1. SrCaMgP2 (Cmc21): r²SCAN+rVV10 lattice vibrational free energy at 50 K 37 meV atom⁻¹, lattice vibrational free energy at 100 K 34 meV atom⁻¹, lattice vibrational free energy at 200 K 19 meV atom⁻¹, lattice vibrational free energy at 298 K -7 meV atom⁻¹, lattice vibrational free energy at 600 K -127 meV atom⁻¹, lattice vibrational free energy at 1000 K -346 meV atom⁻¹
2. Fe2Co3Ge (P-3m1): DFT (r2SCAN) lattice vibrational free energy at 50 K 40 meV atom⁻¹, lattice vibrational free energy at 100 K 39 meV atom⁻¹, lattice vibrational free energy at 200 K 27 meV atom⁻¹, lattice vibrational free energy at 298 K 5 meV atom⁻¹, lattice vibrational free energy at 600 K -105 meV atom⁻¹, lattice vibrational free energy at 1000 K -309 meV atom⁻¹
3. 3R-CuScO2: DFT (r2SCAN) lattice vibrational free energy at 50 K 62 meV atom⁻¹, lattice vibrational free energy at 100 K 60 meV atom⁻¹, lattice vibrational free energy at 200 K 49 meV atom⁻¹, lattice vibrational free energy at 298 K 30 meV atom⁻¹, lattice vibrational free energy at 600 K -63 meV atom⁻¹, lattice vibrational free energy at 1000 K -244 meV atom⁻¹
4. Ta3Al2C (P4132): DFT (r2SCAN) lattice vibrational free energy at 50 K 51 meV atom⁻¹, lattice vibrational free energy at 100 K 49 meV atom⁻¹, lattice vibrational free energy at 200 K 36 meV atom⁻¹, lattice vibrational free energy at 298 K 14 meV atom⁻¹, lattice vibrational free energy at 600 K -91 meV atom⁻¹, lattice vibrational free energy at 1000 K -288 meV atom⁻¹
5. TiW (Fd-3m): DFT (r2SCAN) lattice vibrational free energy at 50 K 31 meV atom⁻¹, lattice vibrational free energy at 100 K 28 meV atom⁻¹, lattice vibrational free energy at 200 K 9 meV atom⁻¹, lattice vibrational free energy at 298 K -20 meV atom⁻¹, lattice vibrational free energy at 600 K -151 meV atom⁻¹, lattice vibrational free energy at 1000 K -386 meV atom⁻¹
6. CrRh3 (Pm-3m): DFT (r2SCAN) lattice vibrational free energy at 50 K 33 meV atom⁻¹, lattice vibrational free energy at 100 K 31 meV atom⁻¹, lattice vibrational free energy at 200 K 15 meV atom⁻¹, lattice vibrational free energy at 298 K -11 meV atom⁻¹, lattice vibrational free energy at 600 K -135 meV atom⁻¹, lattice vibrational free energy at 1000 K -359 meV atom⁻¹
7. Sr2HoNbO6 (P21/c): DFT (r2SCAN) lattice vibrational free energy at 50 K 55 meV atom⁻¹, lattice vibrational free energy at 100 K 53 meV atom⁻¹, lattice vibrational free energy at 200 K 41 meV atom⁻¹, lattice vibrational free energy at 298 K 20 meV atom⁻¹, lattice vibrational free energy at 600 K -81 meV atom⁻¹, lattice vibrational free energy at 1000 K -272 meV atom⁻¹
8. AgBS2 (R3c): DFT (r2SCAN) lattice vibrational free energy at 50 K 57 meV atom⁻¹, lattice vibrational free energy at 100 K 52 meV atom⁻¹, lattice vibrational free energy at 200 K 33 meV atom⁻¹, lattice vibrational free energy at 298 K 6 meV atom⁻¹, lattice vibrational free energy at 600 K -115 meV atom⁻¹, lattice vibrational free energy at 1000 K -331 meV atom⁻¹
9. Zn(AsF6)F (Imma): DFT (r2SCAN) lattice vibrational free energy at 50 K 60 meV atom⁻¹, lattice vibrational free energy at 100 K 57 meV atom⁻¹, lattice vibrational free energy at 200 K 44 meV atom⁻¹, lattice vibrational free energy at 298 K 22 meV atom⁻¹, lattice vibrational free energy at 600 K -80 meV atom⁻¹, lattice vibrational free energy at 1000 K -271 meV atom⁻¹
10. MgGaAlTeSe3 (P1): r²SCAN+rVV10 lattice vibrational free energy at 50 K 33 meV atom⁻¹, lattice vibrational free energy at 100 K 28 meV atom⁻¹, lattice vibrational free energy at 200 K 8 meV atom⁻¹, lattice vibrational free energy at 298 K -23 meV atom⁻¹, lattice vibrational free energy at 600 K -160 meV atom⁻¹, lattice vibrational free energy at 1000 K -401 meV atom⁻¹
11. ZnTiF6·6H2O (R-3): r²SCAN+rVV10 lattice vibrational free energy at 50 K 177 meV atom⁻¹, lattice vibrational free energy at 100 K 175 meV atom⁻¹, lattice vibrational free energy at 200 K 166 meV atom⁻¹, lattice vibrational free energy at 298 K 152 meV atom⁻¹, lattice vibrational free energy at 600 K 80 meV atom⁻¹, lattice vibrational free energy at 1000 K -60 meV atom⁻¹
12. Ba3SrRhO6 (R-3c): DFT (r2SCAN) lattice vibrational free energy at 50 K 46 meV atom⁻¹, lattice vibrational free energy at 100 K 43 meV atom⁻¹, lattice vibrational free energy at 200 K 29 meV atom⁻¹, lattice vibrational free energy at 298 K 6 meV atom⁻¹, lattice vibrational free energy at 600 K -105 meV atom⁻¹, lattice vibrational free energy at 1000 K -310 meV atom⁻¹